| Compound | Symmetry | Case | Functional | Cell volume per atom [Å³/atom] |
|---|---|---|---|---|
| monoclinic TaMnSe5 | P2_1/m | ferromagnetically ordered | r2SCAN+rVV10 | 21.9 |
| cubic VTaMnGe | F-43m | - | MACE-MPA-0 (machine-learned potential) | 14.3 |